formula & symmetry & case & theory & remark & result \\
\hline
LaY₂Cu₂Al₇ & C2/m & neutral Al monovacancy (VAl) (7-fold site), cell size N_atoms = 36 & r2SCAN+D3(BJ) & - & density of states N(E) averaged over approximately E_F ± 0.4 eV 0.418 states/eV per atom \\
delta-YH2 & Fm-3m & - & r2SCAN+SOC & - & density of states N(E) averaged over approximately E_F ± 0.4 eV 0.196 states/eV per atom \\
HfV₃Al₂C₂ & P3m1 & - & SOGGA11 & - & density of states N(E) averaged over approximately E_F ± 0.4 eV 0.596 states/eV per atom \\
HfZr₄N & P-1 & - & rev-vdW-DF2 & - & density of states N(E) averaged over approximately E_F ± 0.4 eV 0.874 states/eV per atom \\
SrPtCu4 & P-6m2 & Au substituting for Cu (6-fold site), 1 in 24 & DFT (r2SCAN) & - & density of states N(E) averaged over approximately E_F ± 0.4 eV 0.279 states/eV per atom \\
Pt3Cu2 & R-3m & neutral Pt-on-Cu antisite, 35-atom cell & DFT (PBEsol) & - & density of states N(E) averaged over approximately E_F ± 0.4 eV 0.848 states/eV per atom \\
Ag₅ZnAs & P4/mmm & - & BEEF-vdW & - & density of states N(E) averaged over approximately E_F ± 0.4 eV 0.307 states/eV per atom \\
Mg₃Y₃CuZnGa & P3 & neutral Mg monovacancy (VMg), cell size N_atoms = 27 & DFT (PBEsol) & - & density of states N(E) averaged over approximately E_F ± 0.4 eV 0.809 states/eV per atom \\
Sr₂AuAg₃Al₄ & C222 & - & vdW-DF-cx & - & density of states N(E) averaged over approximately E_F ± 0.4 eV 0.485 states/eV per atom \\
Sc₃Ni₇P₄ & C2/m & - & r2SCAN+rVV10 & - & density of states N(E) averaged over approximately E_F ± 0.4 eV 0.574 states/eV per atom \\
W₃SnS₄Se₄ & Pm & neutral Sn-on-W antisite defect (SnW) (next to 1 S and 5 Se), cell size N_atoms = 24 & r2SCAN+rVV10 & - & density of states N(E) averaged over approximately E_F ± 0.4 eV 0.377 states/eV per atom \\
ordered Hf₀.₅Zr₀.₅Ta₀.₇₅Nb₀.₂₅Sn & C2 & - & optPBE-vdW & - & density of states N(E) averaged over approximately E_F ± 0.4 eV 0.609 states/eV per atom \\
TiNi₃Ge₂ & P6₃/mmc & substitutional Si on the Ge site (SiGe), sublattice concentration 1/12 & DFT (r2SCAN) & - & density of states N(E) averaged over approximately E_F ± 0.4 eV 0.673 states/eV per atom \\
TaNbN & P-3m1 & substitutional Zr on the Nb site (ZrNb), sublattice concentration 1/8 & rev-vdW-DF2 & - & density of states N(E) averaged over approximately E_F ± 0.4 eV 0.433 states/eV per atom \\
Ta9Co2S6 & P-62m & - & HISS & - & density of states N(E) averaged over approximately E_F ± 0.4 eV 0.334 states/eV per atom \\
Ta₄Os₃Ru & C2 & - & rMS-RPBEl & - & density of states N(E) averaged over approximately E_F ± 0.4 eV 0.644 states/eV per atom \\
Ti₄InBiN₂ & P-6m2 & - & DFT (PBEsol) & - & density of states N(E) averaged over approximately E_F ± 0.4 eV 0.628 states/eV per atom \\
Ca₃Ni₇B₂ & C2/m & substitutional Co on the Ni site (CoNi) (12-fold site), sublattice concentration 1/21 & DFT (r2SCAN) & - & density of states N(E) averaged over approximately E_F ± 0.4 eV 0.470 states/eV per atom \\
SrMo6Se8 & R-3 & Te substituting for Se (3-fold site), 1 in 16 & optB88-vdW & - & density of states N(E) averaged over approximately E_F ± 0.4 eV 0.385 states/eV per atom \\
LaSnSe & I4/mmm & neutral Se monovacancy (VSe), cell size N_atoms = 30 & DFT (r2SCAN) & - & density of states N(E) averaged over approximately E_F ± 0.4 eV 0.440 states/eV per atom \\
1T-TiSe2 & P-3m1 & Hf substituting for Ti, 1 in 9 & r2SCAN+D3(BJ) & - & density of states N(E) averaged over approximately E_F ± 0.4 eV 0.270 states/eV per atom \\
PtPd₃ & P-6m2 & - & mBEEF & - & density of states N(E) averaged over approximately E_F ± 0.4 eV 1.649 states/eV per atom \\
CoPdAs6 & C2/m & - & AM05 & doubtful & density of states N(E) averaged over approximately E_F ± 0.4 eV 0.383 states/eV per atom \\
Ca2HfTaN4 & P2/m & P substituting for N (next to 3 Ca, 2 Hf and 1 Ta), 1 in 16 & r2SCAN+SOC & - & density of states N(E) averaged over approximately E_F ± 0.4 eV 0.206 states/eV per atom \\
NbMoAg₂Al₄ & Pmm2 & neutral Mo-on-Al antisite defect (MoAl) (site 4 of 4), cell size N_atoms = 32 & HSE12 & - & density of states N(E) averaged over approximately E_F ± 0.4 eV 0.446 states/eV per atom \\
Ca₄PtBiO & I4mm & - & BEEF-vdW & - & density of states N(E) averaged over approximately E_F ± 0.4 eV 0.331 states/eV per atom \\
rock salt indium monophosphide & - & substitutional As on the P site (AsP), sublattice concentration 1/27 & hybrid DFT (HSE06) & doubtful & density of states N(E) averaged over approximately E_F ± 0.4 eV 0.327 states/eV per atom \\
Ru₇IrSi₈ & Fmmm & neutral Ir-on-Si antisite defect (IrSi) (next to 1 Ir, 7 Ru and 6 Si), cell size N_atoms = 32 & HSEsol & doubtful & density of states N(E) averaged over approximately E_F ± 0.4 eV 0.232 states/eV per atom \\
V₂MoSi & Ama2 & - & DFT (PBEsol) & - & density of states N(E) averaged over approximately E_F ± 0.4 eV 0.822 states/eV per atom \\
SrMoF₆ & R-3 & substitutional O on the F site (OF), 16.7% O-doped & DFT (r2SCAN) & - & density of states N(E) averaged over approximately E_F ± 0.4 eV 0.003 states/eV per atom; total spin moment per cell 1 Bohr magnetons; largest single-site spin moment (m_max) 0.538 Bohr magnetons \\
Y₂Rh₃PdIn₂ & P3m1 & neutral Y-on-In antisite defect (YIn) (next to 6 Rh), cell size N_atoms = 32 & HISS & - & density of states N(E) averaged over approximately E_F ± 0.4 eV 0.420 states/eV per atom \\
YRh₃Cu₂ & P6/mmm & neutral Y monovacancy (VY), cell size N_atoms = 36 & DFT (r2SCAN) & - & density of states N(E) averaged over approximately E_F ± 0.4 eV 0.974 states/eV per atom \\